{"compound": "HgSiSb2", "space_group": "I-42d", "method": "r2SCAN+rVV10", "G-modulus [GPa]": 26, "Young's modulus (Y) [GPa]": 68}
{"compound": "Pr2C2H", "space_group": "C2/c", "method": "r2SCAN", "G-modulus [GPa]": 29, "Young's modulus (Y) [GPa]": 75}
{"compound": "CaRh5As2", "space_group": "Immm", "method": "r2SCAN", "G-modulus [GPa]": 64, "Young's modulus (Y) [GPa]": 169}
{"compound": "Y2FeCo2", "space_group": "Cmce", "method": "r2SCAN", "G-modulus [GPa]": 26, "Young's modulus (Y) [GPa]": 70}
{"compound": "InAl7Sb8", "space_group": "F-43m", "method": "r2SCAN+rVV10", "G-modulus [GPa]": 31, "Young's modulus (Y) [GPa]": 78}
{"compound": "ScCrOSe2", "space_group": "Pnma", "method": "r2SCAN", "G-modulus [GPa]": 24, "Young's modulus (Y) [GPa]": 64}
{"compound": "Zr10Al3Sb3", "space_group": "P-62m", "method": "r2SCAN", "G-modulus [GPa]": 64, "Young's modulus (Y) [GPa]": 161}
{"compound": "Co2ZnSi", "space_group": "P4/mmm", "method": "r2SCAN", "G-modulus [GPa]": 108, "Young's modulus (Y) [GPa]": 273}